First-principles data

O vacancy near the interfaces of HfO$_{2}$ over SiO$_{2}$ on Si(001), 0.4 Å inside a-SiO$_{2}$, from interface 3, the second interface of SiO$_{2}$ with HfO$_{2}$, site with 2 Hf + 1 Si neighbours
functional: r²SCAN
remark: one site in one model; a metastable level in HSE06; not converged with the cell's size; the same calculation in HSE06 missed its lab check
+2/+1 trap level above the silicon valence band edge: 0.67 eV